Simulation summary

Q: What does r2SCAN+rVV10 give for the reaction Si-O + H2 → Si-H + H-O of one molecule with one Si-O bond in amorphous SiOCN with 11% H (modelled as Si40O40N18C10H14) (at one 1.63 Å bond picked as typical, with the attacked Si bonded to 3 O and 1 C, and the leaving O to 2 Si at an angle of 160° to the bond, at the transition state) (remark: the glass is a bond-switching model)?
A: The q_Bader(attacked Si) is 3.04 e, the QTAIM charge of the leaving O atom is -1.51 e, the partial charge (Bader) on the attacking H of the molecule is -0.68 e and the Bader charge on the transferred H atom is 0.63 e.

Q: What does r2SCAN+rVV10 give for the reaction Si-C + H2 → Si-H + H-C of one molecule with one Si-C bond in amorphous SiC:H dielectric whose H atomic fraction is 42% (represented by Si40C44H60) (at one 2.1 Å bond picked for a low product, with the attacked Si bonded to 4 C, and the leaving C to 4 Si at angles of 98°, 109° and 128° to the bond, at the transition state) (remark: the glass is a bond-switching model; other bonds change too)?
A: The q_Bader(attacked Si) is 2.58 e, the QTAIM charge of the leaving C atom is -2.48 e, the partial charge (Bader) on the attacking H of the molecule is -0.34 e and the Bader charge on the transferred H atom is 0.05 e.

Task: estimate the r2SCAN+rVV10 result for the reaction Si-O + HCl → Si-Cl + H-O of one molecule with one Si-O bond in OSG (SiCOH) with one methyl group per Si atom (modeled as Si22C22O33H66) (at one 1.64 Å bond picked for a low transition state, with the attacked Si bonded to O at 1.61, O at 1.64, O at 1.64 and C at 1.84 Å, and the leaving O to 2 Si at an angle of 127° to the bond, before the molecule comes) (remark: the glass is a bond-switching model).
Answer: q_Bader(attacked Si) 3.15 e and QTAIM charge of the leaving O atom -1.64 e

Task: estimate the r2SCAN+rVV10 result for the reaction Si-C + H2S → Si-SH + H-C of one molecule with one Si-C bond in hydrogenated amorphous silicon carbonitride (a-SiCN:H, 39 at.% H, Si36N22C28H54 cell) (product state for one representative 1.9 Å Si–C bond, attacked Si initially coordinated by 1 N and 3 C, leaving C by 1 H and 3 Si at 104°, 110° and 121° to that bond) (remark: the glass is a bond-switching model).
Answer: q_Bader(attacked Si) 2.71 e, QTAIM charge of the leaving C atom -1.35 e, AIM charge on the sulfur atom from the reactant molecule -0.70 e and Bader charge on the transferred H atom -0.12 e